compound  symmetry  method  site moments (Ir) [μB]
tetragonal IrRh4Fe5  P4/mmm, #123  r2SCAN meta-GGA  1.02